Simulation summary

compound & space group & system & functional & remark & result \\
\hline
SrPd2SnP & I4mm & +2.4% biaxial strain in the (001) plane, other dimensions held & r2SCAN & - & N(E) within ~0.2 eV of E$_F$ 0.426 states/eV per atom; E$_{strain}$ 13.21 meV per atom; half-trace of the in-plane stress tensor (compression negative) 4.099 GPa \\
PtCo3Al4 & P4/mmm & +1.5% uniaxial strain along [110] & r2SCAN & - & N(E) within ~0.2 eV of E$_F$ 0.323 states/eV per atom; E$_{strain}$ 2.340 meV per atom; axial stress under uniaxial loading (tensile positive) 4.066 GPa \\
SrCd$_2$Sn$_2$ & No. 11 & - & r2SCAN+SOC & - & N(E) within ~0.2 eV of E$_F$ 0.181 states/eV per atom \\
ZrIrGa$_5$ & No. 123 & (001) plane strained biaxially by +1% & PBEsol & - & N(E) within ~0.2 eV of E$_F$ 0.396 states/eV per atom; half-trace of the in-plane stress tensor (compression negative) 1.667 GPa \\
Rh$_4$Ni$_3$ & No. 8 & - & optPBE-vdW & - & N(E) within ~0.2 eV of E$_F$ 1.620 states/eV per atom; DOS spin polarization near E$_F$ -11.71 %; maximum spin magnetic moment on a single atom 0.560 Bohr magnetons \\
Zr$_2$SiC & No. 194 & (0001) plane strained biaxially by +0.5% & r2SCAN & - & N(E) within ~0.2 eV of E$_F$ 0.370 states/eV per atom; E$_{strain}$ 0.757 meV per atom; half-trace of the in-plane stress tensor (compression negative) 1.360 GPa \\
Hf$_2$Te & No. 63 & - & r2SCAN & - & N(E) within ~0.2 eV of E$_F$ 0.525 states/eV per atom \\
CuGaOTe & P4/nmm & - & HSE06 & - & N(E) within ~0.2 eV of E$_F$ 0.290 states/eV per atom \\
MoAg$_4$ & No. 139 & lattice fixed to that of MoPt$_4$ & r2SCAN & doubtful & N(E) within ~0.2 eV of E$_F$ 0.378 states/eV per atom \\
Sc$_2$Ni$_4$AlSi$_3$ & No. 115 & +1.12% [110]/[001] shear strain & MS-PBEl & - & N(E) within ~0.2 eV of E$_F$ 0.557 states/eV per atom \\
CuAl$_2$ & No. 139 & - & LDA & - & N(E) within ~0.2 eV of E$_F$ 0.331 states/eV per atom; mean carrier speed at the Fermi energy 11.76 10⁵ m/s \\
CrSn$_2$ & No. 180 & - & r2SCAN & - & N(E) within ~0.2 eV of E$_F$ 0.575 states/eV per atom; DOS spin polarization near E$_F$ -4.88 %; maximum spin magnetic moment on a single atom 3.924 Bohr magnetons \\
Y$_3$Sc$_3$C$_2$ & No. 12 & C2/m ordering, 50% unlike pairs & r2SCAN+SOC & - & N(E) within ~0.2 eV of E$_F$ 0.994 states/eV per atom; energy relative to the ordered C2 structure -7.928 meV per atom \\
LaPt$_2$Zn$_2$ & No. 139 & - & N12 & - & N(E) within ~0.2 eV of E$_F$ 0.449 states/eV per atom \\
Ba$_2$RuPbS$_6$ & No. 123 & - & mBEEF & - & N(E) within ~0.2 eV of E$_F$ 0.410 states/eV per atom; DOS spin polarization near E$_F$ -52.98 %; maximum spin magnetic moment on a single atom 2.020 Bohr magnetons \\
NbCd3 & Pm-3m & - & PBEsol & - & N(E) within ~0.2 eV of E$_F$ 0.425 states/eV per atom; mean carrier speed at the Fermi energy 4.758 10⁵ m/s; G$_{Hill}$ 55.50 GPa; Young's modulus (Voigt–Reuss–Hill average) 142.9 GPa; C11 162.1 GPa; C12 86.72 GPa \\